Calculated properties

| crystal | symmetry | case | functional | remark | result |
|---|---|---|---|---|---|
| monoclinic hafnium dioxide | - | defect pair of N substituting for O and Ta substituting for Hf, 3-fold Hf-coordinated O site, mean distance 2.08 Å, total magnetic moment 1 μB for q = +3 and 0 μB for q = +2, metastable configuration for q = +3 | HSE | one charge is never the lowest (negative U); the pair isn't bound at some charges | ΔQ (+3/+2) 2.71 amu^½ Å; maximum ionic displacement between the +3 and +2 charge states 0.15 Å |
| alpha-aluminium oxide | No. 167 | Fe interstitial, overall spin moment 3 μB when the defect charge is +1, 2 μB when it is 0 | r²SCAN | - | ΔQ (+1/0) 1.11 amu^½ Å; maximum ionic displacement between the +1 and 0 charge states 0.08 Å |
| diamond cubic Si | Fd-3m | N on Si's site next to Pt on Si's site, net spin 0 μB at charge +1 and 1 μB at charge 0 | HSE | one charge is never the lowest (negative U) | ΔQ (+1/0) 1.43 amu^½ Å; maximum ionic displacement between the +1 and 0 charge states 0.09 Å |
| ordered Hf0.5Zr0.5O2 | No. 7 | N substituting for O, O site, CN = 2 Hf + 2 Zr, ⟨d⟩ = 2.19 Å, M = 0 μB (q = +5) and 1 μB (q = +4), metastable geometry for q = +5 | r²SCAN | it has rearranged away from the named sites; one charge is never the lowest (negative U); an unsure charge correction; one charge would lose its carrier to a band; a lower structure may be missing | ΔQ (+5/+4) 2.65 amu^½ Å; maximum ionic displacement between the +5 and +4 charge states 0.16 Å |
| sinoite (disilicon dinitride oxide) | - | Cu substituting for Si, overall spin moment 4 μB when the defect charge is +1, 3 μB when it is 0 | DD-r²SCAN | - | ΔQ (+1/0) 1.40 amu^½ Å; maximum ionic displacement between the +1 and 0 charge states 0.16 Å |
| zinc-blende gallium(III) arsenide | No. 216 | defect pair of C substituting for As and a Ga vacancy, net magnetization 0 μB (q = 0), 1 μB (q = -1), metastable geometry for q = -1 | r²SCAN | the same atoms are lower as another defect; the pair isn't bound at some charges | ΔQ (0/-1) 5.61 amu^½ Å; maximum ionic displacement between the 0 and -1 charge states 0.61 Å |
| α-quartz SiO2 | P3221 | C on Si's site next to a vacancy of O, net spin 1 μB at charge +1 and 0 μB at charge 0, in a metastable form at charge 0 | r²SCAN | one charge is never the lowest (negative U) | ΔQ (+1/0) 10.46 amu^½ Å; maximum ionic displacement between the +1 and 0 charge states 1.16 Å |
| rutile titania | No. 136 | Hg substituting for Ti, net magnetization 0 μB (q = 0), 1 μB (q = -1), metastable geometry for q = -1 | DD-r²SCAN | one charge is never the lowest (negative U); depends on the cell's size | ΔQ (0/-1) 1.51 amu^½ Å; maximum ionic displacement between the 0 and -1 charge states 0.09 Å |
| h-boron nitride | No. 194 | B on the N site, overall spin moment 1 μB when the defect charge is +1, 0 μB when it is 0 | HISS | - | ΔQ (+1/0) 9.56 amu^½ Å; maximum ionic displacement between the +1 and 0 charge states 1.05 Å |
| 4H-carborundum | - | defect pair of P substituting for C and a H interstitial, C(h) site, total magnetization 0 μ_B (q = +2) and 1 μ_B (q = +1), metastable structure at q = +2 | r²SCAN | one charge is never the lowest (negative U); the pair isn't bound at some charges | ΔQ (+2/+1) 2.11 amu^½ Å; maximum ionic displacement between the +2 and +1 charge states 1.34 Å |
| β-gallia | No. 12 | Cd substituting for Ga, Ga site with 6 O ligands, mean bond length 2.00 Å, net spin moment 1 μB when the charge is 0 and 0 μB when it is -1 | HISS | - | ΔQ (0/-1) 2.72 amu^½ Å; maximum ionic displacement between the 0 and -1 charge states 0.20 Å |
| α-gallium(III) nitride | - | defect pair of Li substituting for Ga and O substituting for N, overall spin moment 2 μB when the defect charge is +1, 1 μB when it is 0 | HSE | - | ΔQ (+1/0) 1.82 amu^½ Å; maximum ionic displacement between the +1 and 0 charge states 0.22 Å |